crystal, space group, functional, remark, result
CuMoC2O4NH5, No. 2, DFT (r2SCAN), -, stiffness coefficient c44 11.1 GPa; stiffness coefficient c55 14.1 GPa; stiffness coefficient c66 17.2 GPa; stiffness coefficient c14 -0.8 GPa; stiffness coefficient c15 -2.0 GPa; stiffness coefficient c16 -5.3 GPa
Sr2PdGa3, P-6m2, DFT (r2SCAN), -, stiffness coefficient c11 102 GPa; stiffness coefficient c12 44.5 GPa; stiffness coefficient c13 35.1 GPa; stiffness coefficient c33 52.6 GPa; stiffness coefficient c44 24.6 GPa
Ag1 Au4 Pt1, No. 65, DFT (r2SCAN), -, stiffness coefficient c44 49.6 GPa; stiffness coefficient c55 27.0 GPa; stiffness coefficient c66 46.8 GPa
F4 Mn1 Sr1, No. 88, r2SCAN+U, elastically unstable, stiffness coefficient c16 -40.1 GPa
Ir2 Ru1 V1, No. 40, DFT (r2SCAN), -, stiffness coefficient c44 206 GPa; stiffness coefficient c55 163 GPa; stiffness coefficient c66 164 GPa
Sr2MgZn, P4/mmm, DFT (r2SCAN), -, stiffness coefficient c11 45.8 GPa; stiffness coefficient c12 5.4 GPa; stiffness coefficient c13 16.6 GPa; stiffness coefficient c33 36.1 GPa; stiffness coefficient c44 20.6 GPa; stiffness coefficient c66 8.8 GPa
Ca2CrVO6, P21/c, r2SCAN+U, -, stiffness coefficient c44 121 GPa; stiffness coefficient c55 110 GPa; stiffness coefficient c66 110 GPa; stiffness coefficient c15 1.8 GPa; stiffness coefficient c25 4.5 GPa; stiffness coefficient c35 -8.7 GPa
Mg6 Pt1, No. 63, DFT (r2SCAN), -, stiffness coefficient c11 103 GPa; stiffness coefficient c12 29.7 GPa; stiffness coefficient c13 36.4 GPa; stiffness coefficient c22 91.1 GPa; stiffness coefficient c23 43.7 GPa; stiffness coefficient c33 90.0 GPa